The C-Si pair (C_{B}–Si_{B}) in h-BN (space group P63/mmc) (at the measured lattice, charge +1, spin 1/2, about C1 symmetry, nucleus: N with 1 C at 1.34 Å, 1 B at 1.48 Å and 1 Si at 1.74 Å, 1.74 Å from the atom with the most spin) was studied in HSE, where its isotropic hyperfine parameter A_iso of ¹⁴N equals 25.0 MHz, its dipolar hyperfine coupling T of ¹⁴N (A∥ = A_iso + 2T) equals 2.34 MHz, its ¹⁴N quadrupole coupling constant e²qQ/h equals 2.32 MHz, its asymmetry parameter η equals 0.88, its spin-up minus spin-down electron count in the atom's Voronoi cell equals 0.045 electrons and its atomic s spin population ρs (PAW sphere) equals 0.008 electrons.
The Al-Cd pair (Al_{Ga}–Cd_{Ga}) in wurtzite GaN (space group P63mc) (charge 0, spin 1/2, about Cs symmetry, nucleus: N with 3 Ga at 1.94 to 1.95 Å and 1 Cd at 2.26 Å, with the most spin) was studied in HSE, where its isotropic hyperfine parameter A_iso of ¹⁴N equals 21.1 MHz, its dipolar hyperfine coupling T of ¹⁴N (A∥ = A_iso + 2T) equals 27.8 MHz, its ¹⁴N quadrupole coupling constant e²qQ/h equals 3.88 MHz, its asymmetry parameter η equals 0.04, its spin-up minus spin-down electron count in the atom's Voronoi cell equals 0.578 electrons and its atomic s spin population ρs (PAW sphere) equals 0.015 electrons.
Within PBEsol on HSE06 geometries, the Be-vacancy pair (Be_{Al}–V_{N}) in wurtzite AlN (charge -1, spin 1/2, about Cs symmetry, nucleus: N with 4 Al at 1.86 to 1.94 Å, 4.78 Å from the atom with the most spin, mean of 2 alike) is found to have an isotropic hyperfine parameter A_iso of ¹⁴N of 22.7 MHz, a dipolar hyperfine coupling T of ¹⁴N (A∥ = A_iso + 2T) of 1.79 MHz and a spin-up minus spin-down electron count in the atom's Voronoi cell of 0.048 electrons.